r2SCAN+rVV10 predicts that a top Hf atom (originally bonded to 4 O and 3 Cl) carrying 2 SCH3 (the surface has 2 Cl fewer) on chlorinated m-HfO2(-111) with 9.2 Cl/nm² (in-plane supercell area: 1.31 nm2) (remark: includes the strain of a crowded layer) has a Bader charge of the Hf atom of 2.45 e, a total Bader charge of the ligands of -1.12 e, an outward displacement of the Hf atom of 2.37 Å, a length of the Hf atom's shortest bond to the surface of 2.09 Å and a number of the Hf atom's remaining bonds to the surface of 2.